Calculated properties

When monoclinic Ni2Co3Si5 in C2/m (at the lattice parameters of Co3Pt2Si5) is calculated with PBEsol, the computed bandgap energy is 0.00 eV. When rhombohedral Nb4Ti3N7 in R-3m is calculated with optB88-vdW, the computed bandgap energy is 0.00 eV. When tetragonal Au8Mo in I4/mmm (at the lattice parameters of MoIr8) is calculated with r²SCAN, the computed bandgap energy is 0.00 eV. When Hf4TiSe8Te2 in P3m1 is calculated with TM, the computed bandgap energy is 0.00 eV. We ran HSE06 on rhombohedral Al4Pd2Mn in R-3m (magnetic moments reversed on every other (10-11) plane) and found that its computed bandgap energy is 0.00 eV. When monoclinic C14H24Sn2 in C2/m is calculated with M05-2X, the computed bandgap energy is 8.40 eV. When VPt2Se5Te in P3m1 is calculated with HISS, the computed bandgap energy is 0.00 eV. When triclinic PtCrF6 in P-1 (ISPIN = 1) is calculated with SOGGA, the computed bandgap energy is 0.00 eV.